reaction Ru(C2H5)Cp(CO)2* → Ru(C2H5)Cp(CO)* + CO* on Ru(0001) precovered with 7.5 CO per nm², surface cell area 1.59 nm²
functional: RPBE//rev-vdW-DF2
energy of the transition state relative to the gas-phase reactant: 1.93 eV
energy of the transition state less that on the clean surface, both relative to the gas: 2.22 eV